Simulation summary

## LuAl3 (P63/mmc), Zn substituting for Al, 1 in 18
rev-vdW-DF2 results
remark: doubtful: it includes the strain energy of another functional's geometry
substitutional energy: 0.15 eV

## Ta2WMo2C5 (P3m1, #156), Bi replacing W, sublattice concentration 1/4
vdW-DF-cx results
remark: doubtful: it includes the strain energy of another functional's geometry
substitutional energy: 7.68 eV